crystal & space group & case & functional & remark & result \\
\hline
Al2O3 on 4H-SiC(0001) & - & O atom (bonded to 1 Si at 1.72 Å and 2 Al at 1.87 to 1.96 Å; 2.3 Å from the defect's centre; 0.9 Å into the amorphous Al2O3 from the interface at the Si face (0001) of 4H-SiC) at an O vacancy (charge 0; 2.9 Å into the amorphous Al2O3 from the interface at the Si face (0001) of 4H-SiC) in a stack & r2SCAN ΔSCF on HSE06 geometries & atoms' shifts narrowly missed their lab check; one small model of the interface & O 1s binding energy shift relative to the average inside the defect-free amorphous Al$_{2}$O$_{3}$ -0.06 eV \\
amorphous La2O3 on amorphous HfO2 & - & O atom (bonded to 5 La at 2.37 to 2.90 Å; 6.0 Å from the defect's centre; 5.0 Å into the amorphous La2O3 from the other interface) at an O vacancy (charge 0; 3.5 Å into the amorphous La2O3 from the interface) in a stack & r2SCAN ΔSCF on HSE06 geometries & atoms' shifts narrowly missed their lab check; one small model of the interface; includes a wider rearrangement of the stack; atoms move off their sites; the atoms were relaxed in a higher electronic state & O 1s binding energy shift relative to the average inside the defect-free amorphous La$_{2}$O$_{3}$ -0.13 eV \\
non-crystalline In-Ga oxide of metal composition In:Ga = 1:1 & - & O atom (of a hydroxyl; neighbours Ga at 1.92 Å (which has 4 O), In at 2.14 Å (5 O); H at 1.007 Å; 1.01 Å from the defect) at interstitial H (charge -1; as a hydroxyl; nearest metals Ga at 2.3 Å, Ga at 2.5 Å, In at 2.5 Å, In at 3.2 Å and In at 3.2 Å) & r2SCAN ΔSCF & a learned potential made the glass; metals trap two of the electrons, and in HSE06 such forms are almost never as stable as charge +1; includes a lasting rearrangement of the glass; without the cell's charged background, about 0.2 eV higher per unit of positive charge & E$_{B}$(O 1s) − ⟨E$_{B}$(O 1s, defect-free film)⟩ 0.83 eV \\
a-HfO$_{2}$/a-Al$_{2}$O$_{3}$ stack & - & O atom (bonded to 4 Hf at 2.11 to 2.83 Å; 4.6 Å from the defect's centre; 5.9 Å into the amorphous HfO2 from the interface) at an O vacancy (charge +2; 5.1 Å into the amorphous HfO2 from the interface) in a stack & PBEsol ΔSCF on HSE06 geometries & atoms' shifts narrowly missed their lab check; one small model of the interface; includes a wider rearrangement of the stack & O 1s binding energy shift relative to the average inside the defect-free amorphous HfO$_{2}$ -0.02 eV; initial-state O 1s CLS vs. the mean line of the defect-free a-HfO$_{2}$ interior 0.10 eV; total minus initial-state O 1s BE shift, both measured from the mean line inside the amorphous HfO$_{2}$ with the defect absent -0.12 eV \\
hydroxylated hexagonal La2O3(0001), with 10.0 OH per nm² & - & O atom (in C3H8AlO2; bonded to C and Al; accepting 2 H bonds from O) of the adsorbed product of the step O-AlMe(OiPr)* + H2O → O-Al(OH)(OiPr)* + CH4 (earlier: AlMe2(OiPr) monomer binds at O-H and loses Me as CH4), coverage 0.83 per nm² & PBEsol ΔSCF on r2SCAN+rVV10 geometries & its lab check passed, but had no case like this; one of several forms of this termination; the surface is metastable, as it has a lower form; the substrate's O line converged slowly; the product may have lower forms; a little less sure, as it converged slowly & binding energy offset of the oxygen 1s photoemission peak from the substrate's own peak 2.91 eV \\
amorphous InGaZnO_x (In/Ga/Zn molar ratio 2/1/3) & - & O atom (of a hydroxyl; neighbours Zn at 2.01 Å (which has 5 O), Zn at 2.01 Å (4 O), Zn at 2.02 Å (4 O); H at 0.971 Å; 0.97 Å from the defect) at interstitial H (charge +1; as a hydroxyl; nearest metals Zn at 2.2 Å, Zn at 2.4 Å, Zn at 2.4 Å, Zn at 2.5 Å and Zn at 3.2 Å) & LAK ΔSCF on r2SCAN geometries & a learned potential made the glass; includes a lasting rearrangement of the glass; without the cell's charged background, about 0.2 eV higher per unit of positive charge & E$_{B}$(O 1s) − ⟨E$_{B}$(O 1s, defect-free film)⟩ 1.54 eV \\
HfO$_{2}$/SiO$_{2}$/Si$_{0.75}$Ge$_{0.25}$(001) (channel strained to Si) & - & O atom (bonded to 2 Si at 1.68 Å with an angle of 158°; 1.2 Å from the defect's centre; 0.5 Å into the Si0.75Ge0.25 from the Si0.75Ge0.25/SiO2 interface at the channel's upper face) at a Si vacancy (charge 0; 1.7 Å into the Si0.75Ge0.25 from the Si0.75Ge0.25/SiO2 interface at the channel's upper face) in a stack & PBEsol ΔSCF on HSE06 geometries & atoms' shifts narrowly missed their lab check; one small model of the interface; the alloy is an ordered stand-in; atoms move off their sites; a final state kept from drawing electrons into an empty level & ΔE$_{B}$(O 1s) relative to the same atom in the defect-free system -0.06 eV; O 1s chemical shift due to initial-state effects, relative to the same atom in the defect-free system 0.19 eV; O 1s chemical shift due to final-state effects, relative to the same atom in the defect-free system -0.25 eV \\
non-crystalline In-Zn oxide of metal composition In:Zn = 1:5 & - & O atom (neighbours Zn at 1.98 Å (which has 4 O), In at 2.05 Å (4 O), In at 2.07 Å (5 O); 2.35 Å from the defect) at an O vacancy (charge +2; the missing O was bonded to 2 In and 2 Zn; nearest metals In at 2.4 Å, In at 2.5 Å, Zn at 2.6 Å, Zn at 2.6 Å and Zn at 3.4 Å) & r2SCAN ΔSCF & not checked against measurements; a learned potential made the glass; without the cell's charged background, about 0.2 eV higher per unit of positive charge & E$_{B}$(O 1s) − ⟨E$_{B}$(O 1s, defect-free film)⟩ 0.35 eV \\
m-HfO$_{2}$(010) between two W(110) contacts (5.6 extra O/nm²) & - & O atom (bonded to 2 Hf at 2.05 to 2.17 Å and 2 W at 2.08 to 2.34 Å; 2.4 Å from the defect's centre; 1.8 Å into the monoclinic HfO2(010) from the electrode's outer plane) at interstitial H (1.3 Å outside the electrode's outer plane) in a stack & LAK ΔSCF on r2SCAN geometries & atoms' shifts narrowly missed their lab check; one small model of the interface & ΔE$_{B}$(O 1s) relative to the same atom in the defect-free system 0.27 eV \\
HfZrO4 & Pc & La on Hf's site next to a vacancy of O, polar orthorhombic phase, Hf and Zr in alternate (001) planes, charge +1, on the O site with 2 Hf at 2.04 to 2.13 Å and 1 Zr at 2.17 Å, atom: O with 2 Zr at 2.11 to 2.24 Å, 1 Hf at 2.15 Å and 1 La at 2.44 Å, 2.4 Å from the defect & r2SCAN ΔSCF & such values missed their lab check & ΔE$_{B}$(O 1s) relative to the same site in the perfect lattice -0.29 eV; ΔE$_{B}$(O 1s) relative to the perfect-crystal O site average -0.06 eV; initial-state term of ΔE$_{B}$(O 1s) (defective minus perfect crystal, same site) -0.22 eV; final-state term of the O 1s CLS (referenced to the equivalent site in the defect-free bulk) -0.07 eV \\
non-crystalline Ga-Zn oxide of metal composition Ga:Zn = 1:5 & - & O atom (neighbours Ga at 1.88 Å (which has 4 O), Zn at 1.95 Å (4 O), Zn at 1.99 Å (4 O), Zn at 2.01 Å (5 O)), defect-free quenched configuration #3 & r2SCAN ΔSCF & not checked against measurements; a learned potential made the glass & E$_{B}$(O 1s) − ⟨E$_{B}$(O 1s, defect-free film)⟩ 0.13 eV \\
Si4O5N2 on Si(001) & - & O atom (bonded to 2 Si at 1.62 to 1.67 Å with an angle of 129°; 1.9 Å from the defect's centre; 5.2 Å into the amorphous Si4O5N2 from the other interface) at a Si dangling bond (backed by two N and one O) with added F (charge 0; 4.1 Å into the amorphous Si4O5N2 from the interface) in a stack & PBEsol ΔSCF on HSE06 geometries & atoms' shifts narrowly missed their lab check; one small model of the interface & O 1s binding energy shift relative to the average inside the defect-free amorphous Si$_{4}$O$_{5}$N$_{2}$ 0.50 eV; initial-state O 1s CLS vs. the mean line of the defect-free a-Si$_{4}$O$_{5}$N$_{2}$ interior 0.51 eV; total minus initial-state O 1s BE shift, both measured from the mean line inside the amorphous Si$_{4}$O$_{5}$N$_{2}$ with the defect absent -0.01 eV \\
clean Ge(100)-p(2×2) with buckled dimers & - & O atom (bonded to 2 Ge of the surface) of adsorbed atomic O, coverage = 0.78/nm2 & PBEsol ΔSCF on r2SCAN+rVV10 geometries & not checked against measurements; a bond of the surface opens & O 1s BE shift from O with 2 bonded H neighbors in H$_{2}$O vapor -5.03 eV \\
a-Al$_{2}$O$_{3}$/bixbyite In$_{2}$O$_{3}$(001) & - & O atom (bonded to 4 Al at 1.85 to 2.11 Å; 4.6 Å from the defect's centre; 5.1 Å into the amorphous Al2O3 from the interface) at an O vacancy (charge 0; 1.9 Å into the amorphous Al2O3 from the interface) in a stack & HSE06 ΔSCF & atoms' shifts narrowly missed their lab check; one small model of the interface & ΔE$_{B}$(O 1s) relative to the same atom in the defect-free system 0.89 eV \\
bare Co(0001) & - & O atom (bonded to H and O, and to Co of the surface) of intact adsorbed H2O2, coverage 1.19 per nm² & PBEsol ΔSCF on r2SCAN+rVV10 geometries & not checked against measurements; at best metastable, as a reacted form is lower & O 1s CLS (ref. O bonded to H and O in gaseous H$_{2}$O$_{2}$, work function of the adsorbate-free surface added) -2.97 eV \\
clean ($\bar{1}$11) face of ZrO$_{2}$ in the monoclinic phase & - & O atom (in C3H7O; bonded to C, and to Zr of the surface) of reacted Ti(OiPr)4 (split into C9H21O3Ti (on O and Zr) and C3H7O (on Zr)), coverage = 0.56/nm2 & HSE06 ΔSCF on r2SCAN+rVV10 geometries & not checked against measurements; other products may be lower & ΔE$_{B}$(O 1s) relative to O bonded to C and Ti in the free TTIP molecule -1.16 eV \\
non-crystalline Ga-Zn oxide of metal composition Ga:Zn = 1:2 & - & O atom (neighbours Ga at 1.87 Å (which has 4 O), Zn at 1.89 Å (3 O), Zn at 1.92 Å (3 O); 2.69 Å from the defect) at an O vacancy holding one H (charge +1; as H on metal; the missing O was bonded to 1 Ga and 2 Zn; nearest metals Ga at 1.8 Å, Zn at 1.9 Å, Zn at 2.4 Å, Zn at 3.3 Å and Zn at 3.4 Å) & LAK ΔSCF on r2SCAN geometries & not checked against measurements; a learned potential made the glass; without the cell's charged background, about 0.2 eV higher per unit of positive charge & E$_{B}$(O 1s) − ⟨E$_{B}$(O 1s, defect-free film)⟩ 0.16 eV \\
atomistic model 2 of SiO$_{2}$ on the (111) surface of silicon & - & O atom (bonded to 2 Si at 1.61 to 1.63 Å with an angle of 142°; 3.0 Å from the defect's centre; 1.3 Å into the amorphous SiO2 from the interface) at a Si dangling bond (backed by three O) (charge 0; spin moment 1 μB; 1.2 Å into the amorphous SiO2 from the interface) in a stack & r2SCAN ΔSCF on HSE06 geometries & atoms' shifts narrowly missed their lab check; one small model of the interface; the mean of any spin-split line & ΔE$_{B}$(O 1s) relative to the same atom in the defect-free system 0.00 eV \\
non-crystalline In-Ga oxide of metal composition In:Ga = 1:2 & - & O atom (neighbours Ga at 1.88 Å (which has 5 O), Ga at 2.08 Å (5 O), In at 2.17 Å (5 O), In at 2.34 Å (5 O); 1.56 Å from the defect) at an O vacancy (charge +2; the missing O was bonded to 2 In and 1 Ga; nearest metals Ga at 2.0 Å, In at 2.1 Å, In at 2.5 Å, In at 3.0 Å and In at 3.2 Å) & HSE06 ΔSCF on r2SCAN geometries & not checked against measurements; a learned potential made the glass; without the cell's charged background, about 0.2 eV higher per unit of positive charge & E$_{B}$(O 1s) − ⟨E$_{B}$(O 1s, defect-free film)⟩ 0.54 eV \\
a-Al$_{2}$O$_{3}$/a-InGaZnO$_{4}$ stack & - & O atom (bonded to 3 Al at 1.78 to 1.89 Å; 2.9 Å from the defect's centre; 5.3 Å into the amorphous Al2O3 from the other interface) at an O vacancy with added Cl (charge +1; 5.2 Å into the amorphous Al2O3 from the interface) in a stack & PBEsol ΔSCF on HSE06 geometries & atoms' shifts narrowly missed their lab check; one small model of the interface & ΔE$_{B}$(O 1s) relative to the same atom in the defect-free system 0.66 eV; O 1s chemical shift due to initial-state effects, relative to the same atom in the defect-free system 0.79 eV; O 1s chemical shift due to final-state effects, relative to the same atom in the defect-free system -0.13 eV \\
bare Cu(111) & - & O atom (bonded to C and Si) of intact adsorbed SiMe(OMe)3, coverage 1.14 per nm² & PBEsol ΔSCF on r2SCAN+rVV10 geometries & not checked against measurements; the hole is probably overscreened in this small cell; a charge-transfer final state, so the main line may lie higher & core-level O 1s binding-energy shift (relative to O bonded to C and Si in gaseous SiMe(OMe)3, after adding the adsorbate-free surface's work function) 0.21 eV \\
a-ZrO$_{2}$/a-Al$_{2}$O$_{3}$ stack & - & O atom (bonded to 3 Al at 1.72 to 1.88 Å; 1.8 Å from the defect's centre; 3.2 Å into the amorphous Al2O3 from the interface) at an O vacancy (charge +2; 2.0 Å into the amorphous Al2O3 from the interface) in a stack & PBEsol ΔSCF on HSE06 geometries & atoms' shifts narrowly missed their lab check; one small model of the interface; includes a wider rearrangement of the stack; includes this model's interface dipole & O 1s binding energy shift relative to the average inside the defect-free amorphous ZrO$_{2}$ 1.44 eV; initial-state O 1s CLS vs. the mean line of the defect-free a-ZrO$_{2}$ interior 0.26 eV; total minus initial-state O 1s BE shift, both measured from the mean line inside the amorphous ZrO$_{2}$ with the defect absent 1.18 eV \\
c-In$_{2}$O$_{3}$ & - & complex formed by a substitutional Ge impurity at the In site and a substitutional Mg impurity at the In site (Ge$_\text{In}$–Mg$_\text{In}$), charge 0, on the In site with 6 O at 2.18 Å and the In site with 6 O at 2.13 to 2.23 Å, atom: O with 1 Ge at 1.91 Å, 2 In at 2.17 to 2.23 Å and 1 Mg at 2.38 Å, 1.9 Å from the defect & r2SCAN ΔSCF & such values missed their lab check & O 1s XPS chemical shift relative to the defect-free host -0.02 eV; O 1s initial-state CLS vs. defect-free bulk -0.15 eV; screening contribution to the O 1s binding-energy shift with respect to the pristine crystal 0.13 eV \\
non-crystalline In-Zn oxide of metal composition In:Zn = 1:1 & - & O atom (neighbours Zn at 1.99 Å (which has 4 O), Zn at 2.01 Å (3 O), In at 2.10 Å (4 O), Zn at 2.32 Å (4 O); 2.94 Å from the defect) at interstitial H (charge -1; as H on metal; nearest metals Zn at 1.6 Å, In at 2.0 Å, In at 2.7 Å, Zn at 2.7 Å and Zn at 2.8 Å) & HSE06 ΔSCF on r2SCAN geometries & not checked against measurements; a learned potential made the glass; usually not the lowest form at this charge; includes a lasting rearrangement of the glass; without the cell's charged background, about 0.2 eV higher per unit of positive charge & E$_{B}$(O 1s) − ⟨E$_{B}$(O 1s, defect-free film)⟩ 0.16 eV \\